SrLa$_{2}$Bi$_{2}$ (space group P4/mbm) by r2SCAN+rVV10 => ρλ along the worst axis 112 ×10⁻¹⁶ Ω m²
RhBr3 (space group C2/m) by r2SCAN+rVV10 => 44 component of the elastic stiffness tensor in Voigt notation 6.6 GPa, 55 component of the elastic stiffness tensor in Voigt notation 7.1 GPa, 66 component of the elastic stiffness tensor in Voigt notation 23.8 GPa, 15 component of the elastic stiffness tensor in Voigt notation 0.0 GPa, 25 component of the elastic stiffness tensor in Voigt notation -1.0 GPa, 35 component of the elastic stiffness tensor in Voigt notation -0.5 GPa